DFT results

CoGaGe [Pnma] | DFT-r2SCAN | modulus of elasticity in shear 50 GPa | Young's modulus of elasticity 134 GPa
VMo₂B₄ (150) surface [Immm] | DFT-r2SCAN | surface formation energy 2.50 J m-2
W₂Si [I4/mcm] | DFT-r2SCAN | cell volume per atom 14.4 Å³/atom
V3S4 [C2/m] | DFT-r2SCAN | bulk modulus K 84 GPa
RaSiTeSe₂ [Pnma] | DFT-r2SCAN | cell volume per atom 31.3 Å³/atom
calcite-type aluminum orthoborate, lithium interstitial (Liᵢ) | the study of a defect (r2SCAN, against HSE06's band edges) | defect formation energy at mid-gap under the most favorable growth conditions 3.09 eV | interstitial incorporation energy of lithium from its elemental phase, with the Fermi level at the centre of the band gap 1.14 eV
Sc₈Ti₇N₁₄ [C2/m] | DFT-r2SCAN | modulus of elasticity in shear 171 GPa | Young's modulus of elasticity 410 GPa
tungsten telluride [Pnma] | r2SCAN+rVV10 | ρ 9.22 g/cm3 | energy relative to the most stable decomposition products -72 meV per atom | E_coh 4.58 eV per atom | density of states at the Fermi level 0.13 per eV per atom [experiment: WTe2 (Pmn21): density 9.43 g/cm³]
Cu₇Au₅ (221) surface [C2/m] | DFT-r2SCAN | electron work function 4.94 eV
MgZn9In2Te12 [R3m] | DFT-r2SCAN | formation energy from the elements -0.56 eV per atom
Mn₂Co₅Ir₁₃ [R3m] | DFT-r2SCAN | formation energy from the elements -0.04 eV per atom
Y₇AlW₈O₃₂ [Fmm2] | r2SCAN+U | modulus of elasticity in shear 73 GPa | Young's modulus of elasticity 189 GPa
Rb2Os2O9 [C2/m] | DFT-r2SCAN | formation energy from the elements -1.31 eV per atom
Nd₂Bi₂Ti₃O₁₂ (100) surface [Aea2] | the study of adsorption in HSE06+D4 (starting from r2SCAN's structures) | ΔE_H* (HSE06+D4) 0.06 eV
IrGe₂ (201) surface [Cmce] | DFT-r2SCAN | surface formation energy 1.22 J m-2
Ca12Ti11H2O33 [P1] | r2SCAN+U | cell volume per atom 11.7 Å³/atom